| Crystal | Space group | System | Theory | Remark | Result |
|---|---|---|---|---|---|
| monoclinic hafnium dioxide | - | nearest-neighbor C_O–Ba_Hf pair, charge +2, at a 3-fold site of O, C1 symmetry, local vibrational mode: the 3rd highest of 3 | r2SCAN meta-GGA | its lab check passed, but had no case like this; the structure may be metastable in r2SCAN; may lie within the host's longitudinal optical band | harmonic isotope shift ν(¹³C) − ν(¹²C) for substitution of the defect C atom -4.4 1/cm |
| β-trisilicon tetranitride | P63/m, No. 176 | nearest-neighbor Ti_Si–Si_N pair, charge +3, Cs symmetry, local vibrational mode: the highest of 4, mainly a stretch of N-Si | r2SCAN meta-GGA | may lie within the host's longitudinal optical band | harmonic vibrational frequency shift on substituting ³⁰Si for the defect's ²⁸Si -4.3 1/cm |
| indium gallium zinc oxide | P2/m, No. 10 | nearest-neighbor N_O–Al_Ga pair, Ga and Zn ordered in rows, charge +2, C1 but nearly Cs symmetry, local vibrational mode: the 4th highest of 4 found about its light atoms, mainly a stretch of Al-N | r2SCAN meta-GGA | its lab check passed, but had no case like this; the defect has a further local mode, which wasn't calculated; may lie within the host's longitudinal optical band | harmonic ¹⁴N → ¹⁵N isotope shift for the defect N atom -5.1 1/cm |
| diamond cubic elemental silicon | - | nearest-neighbor In_Si–B_Si pair, charge 0, C3v symmetry, local vibrational mode: the only one, 2-fold degenerate | r2SCAN meta-GGA | the structure may be metastable in r2SCAN; the ground state's spin is unsure; a nearby empty level may soften the modes too much | ¹¹B→¹⁰B isotope shift of the harmonic frequency for the defect's B atom 25.8 1/cm |
| 4H-carborundum | P63mc, No. 186 | nearest-neighbor H_i–Sc_Si pair, 4H polytype, charge 0, Cs symmetry, local vibrational mode: the highest of 4, mainly a stretch of C-H | r2SCAN meta-GGA | - | change in harmonic wavenumber upon deuteration at the defect's H site -836.8 1/cm; harmonic H/D frequency ratio with the defect's H replaced by D 1.364; change in harmonic vibrational frequency when carbon-13 replaces one carbon-12 atom 1.08 Å from the defect's hydrogen -8.5 1/cm |
| alpha-aluminium oxide | - | nearest-neighbor H_i–Ca_Al pair, charge 0, C1 symmetry, local vibrational mode: the highest of 2, mainly a stretch of O-H | r2SCAN meta-GGA | - | change in harmonic wavenumber upon deuteration at the defect's H site -932.2 1/cm; harmonic H/D frequency ratio with the defect's H replaced by D 1.376; harmonic wavenumber shift Δν for ¹⁸O-for-¹⁶O substitution at one oxygen atom 0.98 Å from the defect's hydrogen -10.4 1/cm |
| zinc-blende SiGe | F-43m | B on Ge's site next to interstitial H, an ordered alloy, charge 0, C3v symmetry, local vibrational mode: the 3rd highest of 6 | r2SCAN meta-GGA | - | ¹¹B→¹⁰B isotope shift of the harmonic frequency for the defect's B atom 20.1 1/cm |
| baddeleyite (zirconium oxide) | - | H_i, charge -1, C1 symmetry, local vibrational mode: the highest of 3 | r2SCAN meta-GGA | - | change in harmonic wavenumber upon deuteration at the defect's H site -408.2 1/cm; harmonic H/D frequency ratio with the defect's H replaced by D 1.393 |
| low quartz (silicon dioxide) | - | nearest-neighbor C_O–B_Si pair, charge +1, C1 symmetry, local vibrational mode: the highest of 4, mainly a stretch of O-C | r2SCAN meta-GGA | its lab check passed, but had no case like this | ¹¹B→¹⁰B isotope shift of the harmonic frequency for the defect's B atom 1.2 1/cm; harmonic isotope shift ν(¹³C) − ν(¹²C) for substitution of the defect C atom -33.4 1/cm; harmonic wavenumber shift Δν for ¹⁸O-for-¹⁶O substitution at one oxygen atom 1.28 Å from the defect's carbon -34.4 1/cm |
| wurtzite gallium(III) nitride | P63mc, No. 186 | nearest-neighbor Si_Ga–Fe_Ga pair, charge +1, C1 symmetry, local vibrational mode: the 3rd highest of 7 | r2SCAN meta-GGA | may lie within the host's longitudinal optical band | harmonic vibrational frequency shift on substituting ³⁰Si for the defect's ²⁸Si -3.1 1/cm |
| ZB gallium(III) arsenide | - | nearest-neighbor H_i–B_Ga pair, charge 0, C3v symmetry, local vibrational mode: the 4th highest of 4 | r2SCAN meta-GGA | - | change in harmonic wavenumber upon deuteration at the defect's H site -16.7 1/cm; harmonic H/D frequency ratio with the defect's H replaced by D 1.035; ¹¹B→¹⁰B isotope shift of the harmonic frequency for the defect's B atom 20.7 1/cm |
| diamond-cubic Ge | Fd-3m | interstitial H next to interstitial O, at the measured lattice, charge +1, C2 symmetry, local vibrational mode: the 3rd highest of 5 | r2SCAN meta-GGA | - | change in harmonic wavenumber upon deuteration at the defect's H site -29.4 1/cm; harmonic H/D frequency ratio with the defect's H replaced by D 1.048; harmonic ¹⁶O → ¹⁸O isotope shift for the defect O atom -32.2 1/cm |